Computed values

Crystal & System & Functional & Remark & ²⁵Mg quadrupolar coupling constant C$_{Q}$ [MHz] & ∫(ρ↑ − ρ↓) dV over the atom's Voronoi cell [electrons] \\
\hline
B1 MgO & N$_{\mathrm{O}}$–H$_{\mathrm{i}}$, charge -1, spin 1/2, about Cs symmetry, nucleus: Mg with 1 H at 1.85 Å, 1 N at 2.03 Å and 5 O at 2.09 to 2.26 Å, 1.85 Å from the atom with the most spin & PBEsol on HSE06 geometries & this charge is never the stable one & -9.42 & 0.003 \\
wurtzite AlN & Mg$_{\mathrm{Al}}$–Mg$_{\mathrm{Al}}$, charge 0, spin 1, about Cs symmetry, nucleus: Mg with 4 N at 1.99 to 2.19 Å, part of the defect, 2.19 Å from the atom with the most spin & PBEsol on HSE06 geometries & - & 15.5 & 0.020 \\